Task: estimate the PBEsol on HSE06 geometries result for the model's only O atom bonded to two Al and two Hf in the amorphous Al2O3 in a stack of amorphous HfO2 on amorphous Al2O3 (remark: atoms' shifts narrowly missed their lab check; one small model of the interface; the band offset between the layers probably has the wrong sign).
Answer: initial-state O 1s binding-energy shift (relative to the mean line inside the amorphous HfO2) 0.06 eV

Q: What does r2SCAN on HSE06 geometries give for a copper atom occupying an indium lattice site in bixbyite In2O3 (charge 0, spin 1, on the In site with 6 O at a mean 2.18 Å, about S6 symmetry, nucleus: O with 4 In at 2.14 to 2.21 Å, 4.52 Å from the atom with the most spin, mean of 6 alike) (remark: in a test radical the isotropic part was over 25% off the all-electron value)?
A: The isotropic ¹⁷O hyperfine coupling a is -0.97 MHz and the axial ¹⁷O hyperfine coupling b (A∥ = a + 2b) is -0.95 MHz.

Q: What does ωB97M(2)//PBE0-D3(BJ) give for the gas-phase reaction MoBr4 + H2 → MoHBr3 + HBr (remark: not checked against measurements)?
A: The reaction enthalpy at 298 K is 115.9 kJ/mol.

Task: estimate the transition-state theory on rev-vdW-DF2//r2SCAN+rVV10 result for the reaction H* + H* → H2(g) (recombinative desorption) at the two atoms of one dimer (Si-H and Ge-H) on otherwise adsorbate-free Si0.75Ge0.25(001) 2×1 surface, epitaxially strained to Si (−1.0%) (2.36 nm² simulation cell) (remark: r2SCAN+rVV10 missed its lab check on barriers; a higher saddle may lie on the way; one random arrangement of the alloy; other bonds change too; the surface rearranged as it relaxed).
Answer: log10 of the rate constant of crossing the barrier in s⁻¹ (400 °C) 0.6, log10 of the rate constant of crossing the barrier in s⁻¹ (600 °C) 3.6, log10 of the rate constant of crossing the barrier in s⁻¹ (800 °C) 5.4 and log10 of the rate constant of crossing the barrier in s⁻¹ (1000 °C) 6.7

Task: estimate the HSE06-D3(BJ)//r2SCAN+rVV10 result for the reaction O-H* + HfCpCl3 → O-HfCl3* + CpH (HfCpCl3 = trichloro(cyclopentadienyl)hafnium) at a full inhibitor layer of acetic acid (bound by AcOH + OH* → C2H3O2* + H2O; 3.4 per nm²) on amorphous SiO2 with 4.1 OH per nm² (1.45 nm² cell) (remark: not checked against measurements; one patch of a glass that a learned potential made; the slab has a lower form).
Answer: transition-state energy (relative to the separated reactants) 1.65 eV, activation barrier (from the adsorbed state) 2.63 eV, shift of the transition-state energy by the inhibitor (inhibited less uninhibited surface, each at its best site) 1.63 eV, reaction energy (from the separated reactants to the adsorbed products) -0.62 eV and reaction energy (from the separated reactants to the separated products) 0.12 eV

Task: estimate the DFT (LDA) result for rutile-structured TiO2 with 1 beryllium substituted for titanium and 1 missing oxygen atom per 8 formula units (lowest-energy configuration found, relaxed to zero stress, space group P1, parent rutile axes with a ≤ b) (remark: the same calculation in r2SCAN+rVV10 missed its lab check; the cell is polar, so this may be a frozen ferroelectric's response; undoped rutile TiO2 comes out much too soft).
Answer: soft-mode frequency along a 129 cm-1, soft-mode frequency along b 245 cm-1, soft-mode frequency along c 146 cm-1, soft-mode share of the ionic permittivity along a 0.12, soft-mode share of the ionic permittivity along b 0.20 and soft-mode share of the ionic permittivity along c 0.16

Q: What does LC-ωPBE-D3(BJ)/SMD//B3LYP-D4 give for the conversion of Y(OH)2(OYF2(H2O))(H2O) into YF2(OOH)(H2O) and Y(OH)3(H2O) by reaction with H2O2 in water (1 mol dm⁻³ in pure water, undissociated forms, no explicit solvent) (remark: checked against only a few measurements)?
A: The Gibbs energy of reaction at 25 °C is 29.3 kJ/mol.

Task: estimate the RPBE//rev-vdW-DF2 result for CCHCHCHCCHCHC* dissociation into CCHCHCHC* and CHCHC* on I-precovered Rh(111) (3.0 I/nm²) (periodic surface cell of 1.01 square nanometres).
Answer: activation barrier from the adsorbed reactant 0.96 eV, reverse activation barrier from the separately adsorbed products 1.68 eV and energy of the transition state less that on the clean surface, both relative to the gas 0.87 eV